Crystal  Space group  System  Method  Remark  Result
Ag6HgGa  P4/mmm  -  PET-MAD-S 1.6 (machine-learned potential)  without LO-TO splitting  highest optical phonon frequency at Γ 153 cm-1
Nb3Al  P4/mmm  -  LDA  -  DOS near EF (about ±0.2 eV) 0.701 states/eV per atom
tetragonal In₂Mg  I4/mmm  +4.5% uniaxial strain parallel to [110]  GGA-PBEsol  doubtful  ΔE vs. the undeformed cell 2.439 meV atom⁻¹
orthorhombic Ga₂AlN₃  Cmc2₁  -4.5% uniaxial strain parallel to [001]  PET-OMAD-S (machine-learned potential)  -  average volume per atom 10.8 Å^3/atom
orthorhombic Al₄CO₄  Cmc2₁  biaxially strained by +1% in the (001) plane  r²SCAN  -  calculated min. direct gap 4.404 eV
trigonal Co₁₀WNb  P312  under an applied pressure of 4.5 GPa  SevenNet-0 (machine-learned potential)  -  average volume per atom 11.5 Å^3/atom
rhombohedral CrBaF₆  R3̄m  spins antiparallel between neighbouring (101̄1) planes  r²SCAN  -  largest on-site spin moment 2.010 μB
tetragonal AlLaSrO₄  I4mm  -  TASK  -  electron band mass 0.74 mₑ
Cd5S3Se2  Immm  +1.5% shear strain between [001] and [100]  r²SCAN  -  ΔE vs. the undeformed cell 0.603 meV atom⁻¹; shear component of the stress tensor 0.598 GPa
C4H5BrN2O  P-1  -  TASK  -  hole eff. mass (directional harmonic avg.) 3.277 mₑ
trigonal Cd₂NaCsSb₂  P3̄m1  +3% uniaxial strain parallel to [11̄00]  r²SCAN  -  average transverse strain -1.016 %
BaScGeF  P4/nmm  on the lattice of BaAlGeF  SG4  -  DOS near EF (about ±0.2 eV) 0.491 states/eV per atom